At the HSE12 level, Si2Te2I in P-1, #2 (remark: doubtful: the cells may differ in a second way, such as a distortion that only some of them made, so their differences needn't come from the stated change) shows a calculated E_gap of 2.28 eV.